We ran r²SCAN and HSE06 on Sr4CuZnW2O12 in P4/m and found that its highest polar LO phonon frequency is 775 cm^-1.